DFT results

At the optB88-vdW level, MgAu2GeO4 (No. 82) (remark: doubtful: it includes the strain energy of another functional's geometry) shows a ΔEf of -1.20 eV/atom.

At the HSE03 level, SrNi (P63/mmc) shows a G_VRH of 20.18 GPa, a modulus of elasticity (Hill average) of 51.94 GPa, an elastic stiffness coefficient c11 of 63.79 GPa, an elastic stiffness coefficient c12 of 26.19 GPa, an elastic stiffness coefficient c13 of 25.98 GPa and an elastic stiffness coefficient c33 of 84.76 GPa.

At the DFT-PBEsol level, PbHg2MgTe4 (No. 82) shows a hole eff. mass (directional harmonic avg.) of 0.750 m0, a G_VRH of 3.07 GPa, a modulus of elasticity (Hill average) of 8.96 GPa, an elastic stiffness coefficient c11 of 42.71 GPa and an elastic stiffness coefficient c12 of 32.07 GPa.

At the DFT-r2SCAN level, PtAg3 (No. 221) (remark: without LO-TO splitting) shows a highest phonon wavenumber at q = 0 (without LO–TO splitting) of 176 1/cm.

At the DFT-r2SCAN level, BaMn2PAs (I4mm) shows a calculated energy band gap of 0.00 eV.

According to r2SCAN+SOC, Hf2ZrN (Immm) has a ΔEf of -0.98 eV/atom.

According to rVV10, orthorhombic SnSe (No. 62) (shear strain of +4.5% between the [010] and [100] directions) (remark: without LO-TO splitting) has a highest phonon wavenumber at q = 0 (without LO–TO splitting) of 174 1/cm.

At the mBEEF level, FrTl2NbSe4 (No. 121) shows a ΔEf of -0.84 eV/atom.